We ran r2SCAN+U on Ra3Mo2O9 [R-3c] and found that its modulus of rigidity is 28 GPa and its Young modulus is 74 GPa.
We ran r2SCAN+rVV10 on cubic Gd4IrTe3 [I-43m] and found that its modulus of rigidity is 33 GPa and its Young modulus is 83 GPa.
We ran r2SCAN on a (0001)-oriented Hf2AlN MAX phase surface (remark: on the Hf side of (0001), nearest to Hf) and found that its H2O dissociation barrier relative to the adsorbed molecule at the r2SCAN level is 0.17 eV and its ETS(H2O dissociation, r²SCAN) is -0.62 eV.
When triclinic BeGa23Nb5PO48 [P1] is calculated with r2SCAN, the cell volume per atom is 11.2 A^3/atom.